DFT results

transition-state theory on rev-vdW-DF2//r2SCAN+rVV10 gives the reaction Ta(NMe2)5 → Ta(NMe2)4* + NMe2* (Ta(NMe2)5 = pentakis(dimethylamido)tantalum) on bare Co(0001) slab (0.84 nm² supercell, gas pressure 10 Pa) (remark: this method missed its lab check on sticking probabilities; crowded by its periodic images; with estimated vibrations) a log10 k_fwd (k_fwd in s⁻¹, adsorbed reactant) at 250 °C of 0.9. r2SCAN+rVV10 gives an N atom (bonded to 2 C and Si) of intact adsorbed SiH3(NiPr2) on bare Si(100), with buckled dimers (p(2×2)) (coverage 0.85 per nm²) (remark: at best metastable, as a reacted form is lower) a bonded N–C distance of 1.48 Å, a bonded N–Si distance of 1.69 Å and a Δz above the uppermost heavy atom of the adsorbate-free surface of 3.2 Å. DFT-r2SCAN predicts that interstitial N at the (101) twin boundary in MnP-type NiSi (0.99 solute atoms per nm²) (remark: not checked against measurements; a lower structure may exist) has a segregation energy at the most favourable site relative to the corresponding bulk NiSi site, negative if bound of -1.10 eV. ωB97X-D3(BJ) gives gaseous Pt(acac)(CH3) (acac: acetylacetonate) an electric dipole moment of 2.84 D. DFT-r2SCAN gives the Si dangling bond with one back bond each to Ge, O and Si near the SiO₂/Si₀.₅Ge₀.₅(001) interface (Si₀.₅Ge₀.₅ strained to Si) (0.7 Å into the Si0.5Ge0.5 from interface 2, total charge +1, reaction: among the atoms of Si-H + H on an anion, a step that breaks O-H and forms H-H) (remark: one path at one site in one model; a more direct path may be much lower; only H's modes are counted; the same calculation in HSE06 missed its lab check) a zero-point energy correction to the forward activation energy, with hydrogen of -0.100 eV, a zero-point energy contribution to the forward reaction barrier for deuterium of -0.071 eV, a zero-point vibrational energy correction to the reverse activation barrier, ordinary hydrogen (¹H) of -0.007 eV, a zero-point vibrational energy correction to the reverse activation barrier, deuterium isotope of -0.005 eV, a ΔZPE of reaction for H of -0.094 eV and a ZPE correction to ΔE_rxn with D in place of H of -0.066 eV. rev-vdW-DF2 predicts that SiCl adsorbed on Si-terminated tetragonal MoSi2(112) precovered with 4.8 Si per nm² (1.24 nm² cell) (remark: this method missed its lab check on clean surfaces; the surface itself rearranges) has an adsorption energy difference from the bare surface (positive if weaker) of -0.45 eV. DFT-r2SCAN predicts that an In atom (bonded to 5 O; 3.06 Å from the defect) at an O vacancy (charge 0; the missing O was bonded to 3 In and 1 Zn; nearest metals In at 1.8 Å, Zn at 1.8 Å, In at 2.5 Å, In at 3.1 Å and Zn at 3.6 Å) in amorphous In-Ga-Zn oxide (In:Ga:Zn = 4:2:3) (remark: not checked against measurements; a learned potential made the glass; with the core hole its sign may differ) has an In 1s binding energy shift in the initial-state approximation, relative to the In mean in the pristine film of 0.25 eV and an In 1s binding energy shift in the initial-state approximation, relative to the same atom without the defect of 0.06 eV. ωB97X-D3(BJ) gives the gas-phase reaction RhCl(CO)₂ + H₂O₂ → Rh(OOH)(CO)₂ + HCl an entropy change from separated reactants to the transition state on the singlet potential energy surface at 298 K and 1 bar of -170.4 J/(mol K) and a ZPE(TS) − ΣZPE(isolated reactants) for the singlet path of -3.8 kJ/mol.